Simulation summary

Crystal; Space group; System; Theory; Lowest stable charge [e]
orthorhombic Sb2Se3; Pnma; Au on Sb's site, on the 4c site with 6 Se neighbours at a mean 2.95 Å; HSE; -2
luzonite AlAs4Ga3; -; Pt(Al), alloy with an ordered atomic arrangement; DD-RSH-CAM; -2